crystal & space group & case & functional & result & observed \\
\hline
cubic diamond (carbon) & - & (1 1 1)-oriented surface, 16.4 Å thick hydrogen-passivated film & r2SCAN meta-GGA & excess energy per unit surface area vs. the bulk and free H$_{2}$ molecules -0.954 J/m² & - \\
BeCd3Zn2S6 & P3m1 & neutral S vacancy (site 5 of 6), 36-atom cell & PBE0@PBE & calculated largest E$_{g}$ near the Fermi energy 2.857 eV; calculated energy gap between occupied and unoccupied states 2.857 eV & - \\
orthorhombic dicalcium stannide & - & (0 0 1)-oriented surface, 19.2 Å slab & rev-vdW-DF2 & calculated band gap 0.00 eV & bulk Ca2Sn (Pnma): band gap 0.9 eV (298 K, from conductivity slope or optical absorption edge, not stated which) \\
CuW & No. 67 & (0 0 1)-oriented surface, 8.0 Å slab & DFT (PBE) & workfunction 5.51 eV & - \\